Task: estimate the DD-PBE0 on HSE06 geometries result for Ga on Mg's site next to a vacancy of O in MgO in Fm-3m (charge 0, spin 1/2, about C4v symmetry, nucleus: Mg with 5 O at 2.06 to 2.11 Å, 4.03 Å from the atom with the most spin).
Answer: magnesium-25 quadrupole coupling constant eQV_zz/h -0.02 MHz and ∫(ρ↑ − ρ↓) dV over the atom's Voronoi cell 0.185 electrons

Task: estimate the PBEsol on HSE06 geometries result for the Si-Mg pair (Si_{C}–Mg_{C}) in cubic carbon (C) in No. 227 (charge +1, spin 1/2, about Cs symmetry, nucleus: Mg with 9 C at 1.82 to 2.12 Å and 1 Si at 2.23 Å, part of the defect, 1.85 Å from the atom with the most spin) (remark: probably depends on the cell's size).
Answer: magnesium-25 quadrupole coupling constant eQV_zz/h -8.68 MHz and ∫(ρ↑ − ρ↓) dV over the atom's Voronoi cell 0.020 electrons